{"compound": "orthorhombic CrNbB", "space_group": "Pnma", "method": "PBEsol+DMFT at 600 K with a fixed double counting, paramagnetic", "DMFT gap in the paramagnetic phase [eV]": 0.0, "effective mass enhancement from dynamical mean-field theory": 1.20, "DMFT electronic specific heat coefficient per formula unit [mJ/(mol K²)]": 3.9, "largest equal-time local moment ⟨m_z²⟩^(1/2) from dynamical mean-field theory (DMFT) [Bohr magnetons]": 1.88, "largest long-lived local moment along one axis in paramagnetic DMFT [Bohr magnetons]": 0.10}
{"compound": "tetragonal V3Te2", "space_group": "I4/mmm", "method": "r2SCAN+DMFT at 600 K with a fixed double counting, paramagnetic", "DMFT gap in the paramagnetic phase [eV]": 0.0, "effective mass enhancement from dynamical mean-field theory": 1.30, "DMFT electronic specific heat coefficient per formula unit [mJ/(mol K²)]": 11.9, "largest equal-time local moment ⟨m_z²⟩^(1/2) from dynamical mean-field theory (DMFT) [Bohr magnetons]": 1.92, "largest long-lived local moment along one axis in paramagnetic DMFT [Bohr magnetons]": 0.23}
{"compound": "tetragonal BiTi2Zr", "space_group": "P4_2/mmc", "system": "double counting: fixed, bands: pbesol, kelvin: 600", "method": "PBEsol+DMFT at 600 K with a fixed double counting, paramagnetic", "DMFT gap in the paramagnetic phase [eV]": 0.0, "effective mass enhancement from dynamical mean-field theory": 1.34, "DMFT electronic specific heat coefficient per formula unit [mJ/(mol K²)]": 24.7, "largest long-lived local moment along one axis in paramagnetic DMFT [Bohr magnetons]": 0.46, "largest equal-time local moment ⟨m_z²⟩^(1/2) from dynamical mean-field theory (DMFT) [Bohr magnetons]": 1.74}
{"compound": "Mn4Al11", "space_group": "P-1", "method": "PBEsol+DMFT at 600 K with a fixed double counting, paramagnetic", "DMFT gap in the paramagnetic phase [eV]": 0.0, "effective mass enhancement from dynamical mean-field theory": 2.97, "DMFT electronic specific heat coefficient per formula unit [mJ/(mol K²)]": 77.3, "DMFT instantaneous local magnetic moment [Bohr magnetons]": 2.374, "local magnetic moment at long times in dynamical mean-field theory [Bohr magnetons]": 1.49}